DFT results

Formula, Space group, System, observed, Functional, Computed band gap [eV]
indium gallium antimonide (In4GaSb5), "Imm2, #44", biaxially strained by -2.4% in the (001) plane, "unstrained Ga0.2In0.8Sb (alloy, F-43m): band gap = 0.23 eV (polycrystal, 300 K, electrical and optical)", HSE06 hybrid DFT, 0.34